Simulation summary

Formula, Space group, Case, Method, Remark, Result
the aqueous equilibrium [Cd(C2H3N3)(H2O)5]²⁺ + C2H3N3 ⇌ [Cd(C2H3N3)2(H2O)4]²⁺ + H2O, -, "ligand, in any protonation state: 1,2,4-triazole", r2SCAN-D4/SMD//B3LYP-D4 with 12 explicit outer waters, the same calculation in ωB97M-V/SMD missed its lab check; the method's mean absolute error on like measurements is 2.9 log units, binding constant expressed as log10 K at 25 °C 1.5
aqueous oxidation of the Si-H bond of SiF3-H by peracetic acid with HF, -, "+3 explicit H2O, [preassociated etchant] = 1 M, stepwise oxidation", B3LYP-D4/C-PCM, this method missed its lab check, Gibbs energy change at 25 °C on going from the structure at the foot of the ωB97M-V barrier to the one at its top 64.9 kJ mol⁻¹
TaSi2, P6222, "unsupported Ø 0.97 nm nanowire with [10-10] axial orientation, made, wire stoichiometry Ta14Si28, 42 atoms in the 1D unit cell", PBEsol on rescaled r2SCAN geometries, partly reconstructed from the ideal cut, "electronic density of states at the Fermi energy, N(E_F) 0.480 states/(eV atom)"
single Pd adatom at a close-packed step of Ta(110), -, -, r2SCAN+rVV10, this method missed its lab check on metal adatoms; the slab's magnetism may be an artefact, "adatom adsorption energy at the lower step edge, referenced to the isolated atom (negative if bound) -5.844 eV"
Cu(111): cyclo[CCH(O)CHCHCH]* → cyclo[C(O)CCHCHCH]* + H*, -, -, RPBE//rev-vdW-DF2, not checked against measurements, "surface reaction energy ΔE, each adsorbate in its own cell 0.10 eV"
bixbyite In2O3, Ia-3, "Ir on In's site, charge +3, spin 3/2, on the In site with 6 O at a mean 2.18 Å, about S6 symmetry, nucleus: O with 4 In at 2.09 to 2.29 Å, 4.02 Å from the atom with the most spin, mean of 6 alike", hybrid DFT (HSE06), -, local p-channel spin population (PAW-sphere projection) 0.033 electrons
"4H-SiC(0001), with one H on each top Si atom", -, "etch step (*C)3Si• + XeF2(g) → (*C)3SiF + XeF(g) (the dangling bond taking F from XeF2), 0.98 nm² cell", HSE06-D3(BJ)//r2SCAN+rVV10 with a CCSD(T) cluster correction, not checked against measurements; on the hexagonally stacked one of this polytype's two terraces, ΔE_rxn with reactants and products at infinite separation -4.18 eV; reaction energy from separated reactants to adsorbed products -4.34 eV; desorption energy of the gas-phase product 0.16 eV
amorphous In-Ga-Zn oxide (In:Ga:Zn = 3:1:1), -, "In atom (bonded to 5 O at 2.08 to 2.27 Å), defect-free, quenched sample 5", HSE06 on r2SCAN geometries, "such values missed their lab check, which had only other elements; a learned potential made the glass", C_Q(¹¹⁵In) -203 MHz
Si3N4 on polar-face Al0.25Ga0.75N, -, Al atom (bonded to 4 N at 1.88 to 1.91 Å; 4.5 Å from the defect's centre; 5.8 Å into the Al0.25Ga0.75N from the interface at the metal face (0001) of Al0.25Ga0.75N) at interstitial H (charge +1; 3.9 Å into the Al0.25Ga0.75N from the interface at the metal face (0001) of Al0.25Ga0.75N) in a stack, PBEsol ΔSCF on HSE06 geometries, atoms' shifts narrowly missed their lab check; one small model of the interface; the frozen core made Al's shifts 12% off in test molecules, defect-induced shift in the Al 2p binding energy of the same atom 0.25 eV; contribution of initial-state effects to the aluminum 2p XPS shift compared with the same atom without the defect 0.24 eV; final-state term of ΔE_B(Al 2p) relative to the same atom in the defect-free model 0.01 eV
NiAl, Pm-3m, "Cd migration by the vacancy mechanism, on Al's site, paired with a vacancy of Al", DFT (r2SCAN), not checked against measurements; an upper bound; activation energies built on it missed their lab check, "migration energy for three-dimensional diffusion 2.24 eV; maximum saddle-point energy of the dopant-moving jumps, with the lowest dopant–vacancy pair as zero 1.82 eV"
tetragonal rutile SnO2, -, "Ni_Sn center, charge +1, spin 1/2, about C2v symmetry, nucleus: Sn with 6 O at 2.02 to 2.30 Å, 2.3 Å from the atom with the most spin, mean of 2 alike", PBEsol on HSE06 geometries, the isotropic part lacks core polarization, isotropic ¹¹⁹Sn hyperfine coupling constant A_iso 92.0 MHz; axial component b of the tin-119 hyperfine tensor (A∥ = A_iso + 2b) 2.99 MHz
BN, P63mc, "wurtzite, (10-10)[-12-10] shear, all other stress components relaxed", RPBE, -, τ_true(γ = 1.4%) 5.42 GPa; τ_true(γ = 3.5%) 13.5 GPa; τ_true(γ = 7%) 26.5 GPa; τ_true(γ = 10.5%) 38.6 GPa; τ_true(γ = 14%) 49.4 GPa; τ_true(γ = 17.5%) 58.4 GPa